With GAM, we obtain for a neutral Pt vacancy (next to 6 Ca and 3 Sn) in Ca-Pt-Sn compound CaPtSn [P31m] (27-atom simulation cell) a density of states within about 0.4 eV of the Fermi level of 0.495 states/eV per atom.

Calculations on the (10-10) surface of AuBi [P63/mmc] (15.9 Å film) with HSE06 hybrid DFT yield a calculated band gap of 0.00 eV.

With r2SCAN+rVV10, we obtain for the (001) surface of NiSiO3 [C2/c] (4.9 Å film) (remark: doubtful: the cells may differ in a second way, such as a distortion that only some of them made, so their differences needn't come from the stated change) a surface energy of 1.47 J/m2.

Calculations on a neutral Cu-on-As antisite in CuGeAsSe [R3m] (28-atom cell) with r2SCAN meta-GGA yield a density of states within about 0.4 eV of the Fermi level of 0.237 states/eV per atom.

Calculations on BiSb7O12 [P1] with r2SCAN meta-GGA (remark: doubtful: it includes the strain energy of another functional's geometry) yield a formation energy of -1.39 eV/atom.

Calculations on Cu-site Al in Pt-Cu compound PtCu₃ [Pm3̄m] (1 out of 24) with mTASK yield a density of states within about 0.4 eV of the Fermi level of 0.291 states/eV per atom.

With r2SCAN+SOC, we obtain for Ti2SiMoC4 [P3m1] a density of states within about 0.4 eV of the Fermi level of 0.373 states/eV per atom.

With BEEF-vdW, we obtain for Sr4Cu3AgZn2 [Cm] a formation energy of -0.19 eV/atom.

Calculations on the Er-Au-Cu compound ErAuCu₄ [F4̄3m] with DFT (PBEsol) yield a density of states within about 0.4 eV of the Fermi level of 1.199 states/eV per atom, a spin polarisation near the Fermi level of -60.32 % and a largest spin moment on one atom of 2.598 μB.

With DFT-LDA, we obtain for Sb-site Se in P₃SbSn₂Zn₂ [C2] (1 out of 4) (remark: doubtful: it includes the strain energy of another functional's geometry) a substitution energy of -0.22 eV.

Calculations on vanadium-site Nb (14-fold site) in V-Cr compound V₃Cr [P4/mmm] (1 out of 24) with DFT (PBEsol) yield a density of states within about 0.4 eV of the Fermi level of 1.316 states/eV per atom.

With rev-vdW-DF2, we obtain for As₂Sb₂TiZr₃ [P3m1] a density of states within about 0.4 eV of the Fermi level of 0.397 states/eV per atom.

Calculations on a (110) slab of Co-Ag-Cu compound CoAgCu₄ [P4mm] (thickness t = 5.5 Å) with DFT (PBEsol) yield a surface energy of 1.71 J/m2.

With r2SCAN meta-GGA, we obtain for a neutral Pt vacancy (site 4 of 4) in Pt-Cu-In compound Pt₉CuIn₂ [P4/mmm] (24-atom simulation cell) a mean outward shift of the defect site's first shell of neighbours of -0.036 Å and a largest shift of a host atom of 0.172 Å.

Calculations on Pd-site Ge in B2 AlPd (1 out of 16) with HSE06 hybrid DFT (remark: doubtful) yield a substitution energy of 2.66 eV.

With HSE06 hybrid DFT, we obtain for a neutral O vacancy (site 2 of 3) in MgY₂ZrO₆ (magnesium yttrium zirconium oxide) [P2₁/c] (supercell size: 40 atoms, reference: pure elements) (remark: doubtful: it includes the strain energy of another functional's geometry) a formation energy of 6.66 eV.

With PET-OMat-S (machine-learned potential), we obtain for Nb₂NiGe₂ (niobium nickel germanide) [C2/m] (remark: without LO-TO splitting) a highest zone-center phonon of 316 cm-1.

Calculations on a (112̄0) slab of Ti₃Pt₂NiSi₃ (titanium platinum nickel silicide) [P3m1] (thickness t = 6.1 Å) with r2SCAN meta-GGA yield a mean distance to the nearest neighbour of 2.389 Å, a distance between the film's outermost nuclei of 4.242 Å and a shortest distance between two atoms of 2.289 Å.

With DFT-LDA, we obtain for W3VS4Se4 [P3m1] a density of states within about 0.4 eV of the Fermi level of 0.200 states/eV per atom, a spin polarisation near the Fermi level of -9.32 % and a largest spin moment on one atom of 0.686 μB.

With mBEEF, we obtain for a (100) slab of YbMn₂Ge₂ (ytterbium manganese germanide) [I4/mmm] (thickness t = 7.8 Å) (remark: doubtful: it includes the strain energy of another functional's geometry) a surface energy of 1.49 J/m2.

Calculations on a neutral N vacancy (site 1 of 4) in TaNb2N3 [P-3m1] (48-atom cell) with r2SCAN+SOC yield a density of states within about 0.4 eV of the Fermi level of 0.245 states/eV per atom.

With r2SCAN meta-GGA, we obtain for Zn-site Au (site 3 of 3) in ordered Hg₀.₄Zn₀.₆S [Cm] (1 out of 9) a lattice constant a of 13.12 Å, a lattice constant b of 3.953 Å, a lattice constant c of 9.723 Å, a mean distance from the doped site to its 4 nearest neighbours of 2.466 Å and a change in volume per atom of 0.783 %.

Calculations on a (001) slab of TiMoSi₄ (titanium molybdenum silicide) [C2/m] (thickness t = 7.1 Å) with HSE06 hybrid DFT yield a density of states within about 0.2 eV of the Fermi level of 0.410 states/eV per atom.

Calculations on cesium tetrafluoroaluminate [P6̄2m] with r2SCANh yield a calculated widest gap near the Fermi level of 9.080 eV and a calculated gap between filled and empty levels of 9.080 eV.